First-principles data

* zirconium chloride ZrCl<sub>4</sub> in P2/c, +1.5% (010) biaxial strain: PBE+D3(BJ) longest distance from Cl to its first shell of neighbours 2.675 Å, strain normal to the (010) plane -1.035 %
* Cs<sub>2</sub>SnGeBr<sub>3</sub>Cl<sub>3</sub> in Pmmm: DFT (PBEsol) longest distance from Cl to its first shell of neighbours 2.760 Å